First-principles data

formula & case & theory & remark & sum of the two in-plane components of the infrared intensity per cell [km/mol] \\
\hline
α-cristobalite SiO2(101) with 4.9 single silanols per nm² & band of the antisymmetric deformation of CH3 bonded to Si (6 modes per cell) at the reacting site before the step O-SiMe3* + ZnEt2 → O-ZnEt* + SiMe3Et (earlier: SiMe3(NMe2) binds at O-H and loses NMe2 as HNMe2), 1.6 nm² cell & GGA-PBEsol & not checked against measurements; rough, from few k-points & 6.4 \\